First-principles data

compound; system; functional; remark; log10 of the high-pressure-limit rate constant (cm³ molecule⁻¹ s⁻¹) at 100 °C; log10 of the high-pressure-limit rate constant (cm³ molecule⁻¹ s⁻¹) at 200 °C; log10 of the high-pressure-limit rate constant (cm³ molecule⁻¹ s⁻¹) at 300 °C; log10 of the high-pressure-limit rate constant (cm³ molecule⁻¹ s⁻¹) at 400 °C
the gas-phase protolysis NbHCl4 + H2 → NbH2Cl3 + HCl; -; transition-state theory with Eckart tunneling on r2SCAN-D4//ωB97X-D3(BJ); the same calculation in ωB97M-V missed its lab check on rates; -29.4; -25.6; -23.2; -21.5
formation of Zn(C2H4)(C2H5) and OH from Zn(C2H5)2 and a free O atom via gas-phase abstraction; -; transition-state theory with Eckart tunneling on r2SCAN-D4//ωB97X-D3(BJ); "in ωB97M-V at 300 °C it's limited by collisions, so only an upper bound; overstated, as the saddle lies below the reactants; the pair may be trapped as a complex"; -9.2; -9.2; -9.1; -9.1
reaction of SiH2FN(CH3)2 with HF to form SiHF2N(CH3)2 and H2 in the gas phase; -; transition-state theory with Eckart tunneling on PBE0-D3(BJ)//ωB97X-D3(BJ); the same calculation in ωB97M-V missed its lab check on rates; -26.5; -23.8; -21.9; -20.6
the gas-phase insertion SiCl4 + SiHCl → SiHCl2SiCl3; -; transition-state theory with Eckart tunneling on r2SCAN-D4//ωB97X-D3(BJ); "the same calculation in ωB97M-V missed its lab check on rates; may be far slower at low pressure"; -14.1; -14.1; -14.1; -14.0
the gas-phase protolysis W(CH3O)2F4 + CH3OH → W(CH3O)3F3 + HF; -; transition-state theory with Eckart tunneling on r2SCAN-D4//ωB97X-D3(BJ); the same calculation in ωB97M-V missed its lab check on rates; -21.1; -19.8; -19.0; -18.3
gas-phase protolysis Sc(MeCp)3 + N2H4 → Sc(NH2NH)(MeCp)2 + MeCpH; MeCpH: 1-methylcyclopentadiene; transition-state theory with Eckart tunneling on r2SCAN-D4//ωB97X-D3(BJ); the same calculation in ωB97M-V missed its lab check on rates; -15.0; -15.0; -14.9; -14.8
gas-phase abstraction Ir(EtCp)(CO)2 + O → Ir(cyclo[C(CHCH3)CHCHCHCH])(CO)2 + OH; -; transition-state theory with Eckart tunneling on PW6B95-D3(BJ)//ωB97X-D3(BJ); "not checked against measurements; overstated, as the saddle lies below the reactants"; -9.3; -9.3; -9.4; -9.6
vapor-phase oxidative addition (OA) step Mo(C6H6)(CO)2 + SiH2Cl2 → Mo(SiH2Cl)(C6H6)Cl(CO)2; -; transition-state theory with Eckart tunneling on r2SCAN-D4//ωB97X-D3(BJ); "the same calculation in ωB97M-V missed its lab check on rates; part of the path wasn't followed, so the barrier may be higher; overstated, as the saddle lies below the reactants; may be far slower at low pressure"; -9.6; -10.3; -11.2; -11.8
gas-phase oxidative addition Cu(hfac) + CH3OH → CuH(CH3O)(hfac); hfac: hexafluoroacetylacetonate; transition-state theory with Eckart tunneling on PBE0-D3(BJ)//ωB97X-D3(BJ); "the same calculation in ωB97M-V missed its lab check on rates; in ωB97M-V at 300 °C it's limited by the product's own Gibbs energy, so only an upper bound; a species has a lower, rearranged form; may be far slower at low pressure"; -30.8; -27.4; -25.2; -23.6
the gas-phase protolysis SiHFI2 + HF → SiF2I2 + H2; -; transition-state theory with Eckart tunneling on r2SCAN-D4//ωB97X-D3(BJ); the same calculation in ωB97M-V missed its lab check on rates; -29.3; -26.0; -23.8; -22.2
vapor-phase ligand metathesis of GeH4 with SiH2I2 giving GeH3I and SiH3I; -; transition-state theory with Eckart tunneling on ωB97M-V//ωB97X-D3(BJ); not checked against measurements; -37.9; -32.6; -29.1; -26.6
gas-phase reaction MoOCl4 + Si(OCH3)(OSiH3)3 → Mo(OSi(OSiH3)3)(CH3O)Cl4; "second reactant: a molecular model of a methoxy group; surface modeled: silica"; transition-state theory with Eckart tunneling on r2SCAN-D4//ωB97X-D3(BJ) (ωB97X-V for some structures); not checked against measurements; -24.0; -22.6; -21.7; -21.0
gas-phase reaction of SnCl4 with HN(CH3)2 to form Sn(N(CH3)2)Cl3 by proton transfer and HCl elimination; -; transition-state theory with Eckart tunneling on r2SCAN-D4//ωB97X-D3(BJ); the same calculation in ωB97M-V missed its lab check on rates; -18.6; -17.4; -16.8; -16.4
the gas-phase reaction RuCp2 + SiCl(OSiH3)3 → RuCpCl + Si(OSiH3)3(cyclo[CHCHCHCHCH]); "second reactant: a molecular model of a chloride; surface modeled: silica"; transition-state theory with Eckart tunneling on ωB97M-V//ωB97X-D3(BJ); not checked against measurements; -47.8; -41.1; -36.7; -33.6
gas-phase reaction MoH2Cp2 + Si(OH)(CH3)(OSiH3)2 → MoH(OSi(CH3)(OSiH3)2)Cp2 + H2; "second reactant: a molecular model of a silanol beside a methyl; surface modeled: a low-k organosilicate"; transition-state theory with Eckart tunneling on PW6B95-D3(BJ)//ωB97X-D3(BJ); not checked against measurements; -38.1; -33.6; -30.6; -28.4
reaction of SiCl3OH with H2O to form SiCl2(OH)2 and HCl in the gas phase; -; transition-state theory with Eckart tunneling on ωB97M-V//ωB97X-D3(BJ); "this method missed its lab check on rates; part of the path wasn't followed, so the barrier may be higher"; -23.8; -21.8; -20.4; -19.5
gas-phase ligand exchange NbH3Cp2 + AlCl3 → NbH2Cp2Cl + AlHCl2; -; transition-state theory with Eckart tunneling on r2SCAN-D4//ωB97X-D3(BJ); "not checked against measurements; overstated, as the saddle lies below the reactants; the pair may be trapped as a complex"; -18.7; -16.6; -15.5; -15.2
the gas-phase silylation WO2Cl2 + SiHCl3 → WO2(SiCl3)Cl + HCl; -; transition-state theory with Eckart tunneling on r2SCAN-D4//ωB97X-D3(BJ); not checked against measurements; -38.4; -33.4; -30.1; -27.7
vapor-phase oxidative addition (OA) step IrCl(CO)3 + CH4 → IrH(CH3)Cl(CO)3; -; transition-state theory with Eckart tunneling on PBE0-D3(BJ)//ωB97X-D3(BJ); "the same calculation in ωB97M-V missed its lab check on rates; may be far slower at low pressure"; -32.3; -28.1; -25.4; -23.4
reaction of W(CH3O)Cl5 with CH3OH to form W(CH3O)2Cl4 and HCl in the gas phase; -; transition-state theory with Eckart tunneling on PBE0-D3(BJ)//ωB97X-D3(BJ) (ωB97X-V for some structures); "the same calculation in ωB97M-V missed its lab check on rates; part of the path wasn't followed, so the barrier may be higher"; -24.3; -22.4; -21.1; -20.2
reaction of Ti(NH2)I3 with NH3 to form Ti(NH2)2I2 and HI in the gas phase; -; transition-state theory with Eckart tunneling on ωB97M-V//ωB97X-D3(BJ); this method missed its lab check on rates; -20.8; -19.3; -18.3; -17.6
the gas-phase abstraction Sc(Me-amd)3 + OH → Sc(CH3NC(CH2)NCH3)(Me-amd)2 + H2O; Me-amd: N,N'-dimethylacetamidinate; transition-state theory with Eckart tunneling on r2SCAN-D4//ωB97X-D3(BJ); "not checked against measurements; overstated, as the saddle lies below the reactants"; -9.3; -9.8; -10.4; -10.8
gas-phase reaction Ir(Me-amd)(CO)2 + OH → Ir(CH3NC(CH2)NCH3)(CO)2 + H2O; Me-amd: N,N'-dimethylacetamidinate; transition-state theory with Eckart tunneling on r2SCAN-D4//ωB97X-D3(BJ); "not checked against measurements; overstated, as the saddle lies below the reactants"; -9.5; -10.3; -11.0; -11.4
gas-phase Ru(cod)(CO)2 + CH3OH oxidative addition yielding RuH(CH3O)(cod)(CO)2; cod: 1,5-cyclooctadiene; transition-state theory with Eckart tunneling on r2SCAN-D4//ωB97X-D3(BJ); "the same calculation in ωB97M-V missed its lab check on rates; may be far slower at low pressure"; -23.4; -21.8; -20.7; -19.8